DFT results

Within LDA on r2SCAN+rVV10 geometries, a free-standing (001) film of 6 cation layers cut from monoclinic (P21/c) ZrO2 (2×1 cell, bare, doped with 1 Sn for Zr per 54 Å² cell, dopants in the middle layers) (remark: not checked against measurements) is found to have a solution energy (taking up rutile SnO2 and giving off monoclinic ZrO2) of 0.341 eV per Sn and a magnitude of the dopant-induced change in the vacuum potential step across the slab of 0.19 eV.